Ti2CN (Pmmn, No. 59), O substituting for N, 1 out of 8 | DFT (PBE) (remark: doubtful: it includes the strain energy of another functional's geometry) | substitutional energy: -1.87 eV